Computed values

According to PBEsol (partly with r2SCAN force constants) + T-matrix and Boltzmann transport, the point defect Pd(Zn) in wurtzite OZn [P6₃mc] (q = +1, S = 3/2, n_def = 1×10²⁰ cm⁻³, without phonon–carrier scattering, orientational average) (remark: the same calculation in r2SCAN missed its lab check on dopants that give free carriers; the defect's scattering is probably a little low; leaves out scattering by the defect's spin or reorientation) has a kL (T = 300 K, boundary scattering length 20 nm) of 8.61 W/mK, a kL (T = 300 K, boundary scattering length 100 nm) of 15.0 W/mK and a kL (T = 300 K, boundary scattering length 1000 nm) of 22.3 W/mK.

At the r2SCAN + T-matrix and Boltzmann transport level, Mg on C's site in 3C-SiC [F-43m] (neutral, Mg relaxed off the site, like an interstitial beside a vacancy) (remark: this method missed its lab check; may not be converged in the phonon mesh; rough, as it's largely extrapolated to long waves) shows a κL at room temperature with 1 × 10²¹ defects/cm³ of 75.2 W/mK.